Computed values

When the etch step (*O)3SiF + HF(g) + NH3(g) → (*O)2SiF2 + *OH + NH3(g) (HF breaking the Si-O back bond, with NH3 as the proton's relay) on a-SiO$_{2}$ (4.1 F/nm²) (attack on the 1.64 Å bond of the Si with pre-reaction bonds to F (1.56 Å) and O (1.61, 1.62, 1.64 Å), in a cell of 1.45 nm²) is calculated with r²SCAN+rVV10 (remark: one patch of a glass that a learned potential made; one site of one small amorphous model; the surface is metastable, as it has a lower form), the zero-point correction to the activation barrier (from the adsorbed state) is -0.02 eV, the zero-point correction to the transition-state energy (relative to the separated reactants) is 0.14 eV, the zero-point correction to the co-adsorption energy of both molecules before reaction is 0.15 eV and the zero-point correction to the reaction energy (from the separated reactants to the separated products) is 0.08 eV.